Q: What does DFT (PBEsol) give for the band of the twist of BH2 bonded to Ge and Si (mixed with the wag of H bonded to B and Si; one mode per cell) at the reacting site after the step B2H6(g) → BH3* + BH3(g) (at the two atoms of one dimer (bare Si and bare Ge)) on otherwise H-covered Si(001)-2×1 (2.4 nm² cell) (remark: not checked against measurements; the product may have lower forms)?
A: The infrared intensity (per cell, field normal to the surface) is 0.0 km/mol.

Q: What does r2SCAN+rVV10 give for the band of the symmetric Si-C stretch of CH3 bonded to Si (mixed with the motion of the slab's own bonds; one mode per cell) at the reacting site after the step O-H* + SiMe3(OEt) → O-SiMe3* + EtOH on amorphous SiO2 slab bearing 4.1 OH per square nanometer of surface (1.5 nm² per periodic cell) (remark: not checked against measurements; one small patch, and a learned potential made the glass; the product may have lower forms; less sure, as it couples to atoms that were held)?
A: The infrared intensity (per cell, field normal to the surface) is 7.6 km/mol.

Q: What does r2SCAN+rVV10 give for the band of the symmetric N-H stretch of hydrogen-bonded NH2 bonded to Si (the lower in wavenumber of 2 such; 2 modes per cell) at the reacting site after the step N-MoF5* + NH3 → N-MoF4(NH2)* + HF (earlier: MoF6 binds at N-H and loses F as HF; one surface proton had also moved) on β-Si3N4(0001) covered with NH2 (6.0 nm⁻²) and NH (6.0 nm⁻²) (1.5 nm² per periodic cell) (remark: not checked against measurements; the product may have lower forms)?
A: The infrared intensity (per cell, field normal to the surface) is 11 km/mol.

Q: What does rev-vdW-DF2 give for the band of the bend of GeH bonded to three Ge (the lower in wavenumber of 2 such; one mode per cell) at the reacting site after the step GeH3* → GeH* + H2(g) (at two bonded surface atoms (Ge-GeH3 and Ge-H)) on H-terminated Ge(110) (apart from the reaction site) (1.4 nm² per periodic cell) (remark: not checked against measurements; the product may have lower forms)?
A: The infrared intensity (per cell, field normal to the surface) is 0.8 km/mol.

Q: What does rev-vdW-DF2 give for the band of the O-H stretch of weakly hydrogen-bonded OH bonded to two Al (3 modes per cell) at the reacting site after the step O-H* + MoCl5 → O-MoCl4* + HCl on hydroxylated α-Al2O3(0001) with a bridging OH density of 15.3 nm⁻² (1.4 nm² per periodic cell) (remark: not checked against measurements; the product may have lower forms)?
A: The infrared intensity (per cell, field normal to the surface) is 270 km/mol.

Q: What does rev-vdW-DF2 give for the band of the bend of OH bonded to two Hf and Mo (the lower in wavenumber of 2 such; one mode per cell) at the reacting site after the step Mo(CO)6 → Mo(CO)5* + CO on hydroxylated monoclinic HfO2(-111) with terminal and bridging OH densities of 2.3 and 2.3 nm⁻² respectively (1.3 nm² per periodic cell) (remark: not checked against measurements; the product may have lower forms)?
A: The infrared intensity (per cell, field normal to the surface) is 1.7 km/mol.

Q: What does r2SCAN+rVV10 give for the band of the bend of CH bonded to three C (mixed with the motion of the slab's own bonds; 10 modes per cell) at the reacting site before the step C-H* + MoO2Cl2 → C-MoO2Cl* + HCl on diamond(111) with each topmost C atom bonded to one H atom (0.9 nm² per periodic cell) (remark: not checked against measurements)?
A: The infrared intensity (per cell, field normal to the surface) is 0.0 km/mol.

Task: estimate the rev-vdW-DF2 result for the band of the scissor of NH2 bonded to Al and Hf (one mode per cell) at the reacting site after the step N-H* + Hf(NEtMe)4 → N-Hf(NEtMe)3* + HNEtMe on AlN(10-10), with one NH2 on each top Al and one H on each top N (0.9 nm² cell) (remark: not checked against measurements; the product may have lower forms).
Answer: infrared intensity (per cell, field normal to the surface) 0.2 km/mol

Task: estimate the r2SCAN+rVV10 result for the band of the in-plane vibration of H bonded to three Ru (the higher in wavenumber of 2 such; one mode per cell) at the reacting site after the step aniline → NHPh* + H* (aniline dissociates at a bond to H) on bare Ru(0001) (1.0 nm² cell) (remark: not checked against measurements; the product may have lower forms).
Answer: infrared intensity (per cell, field normal to the surface) 1.8 km/mol